## Fe4AlSi5 (space group Pmma)
r2SCAN+rVV10 results
crystal density: 5.57 g/cm^3
decomposition energy (negative if stable): 25 meV/atom
cohesive energy (E_coh): 5.03 eV/atom
total DOS at the Fermi energy: 0.17 per eV per atom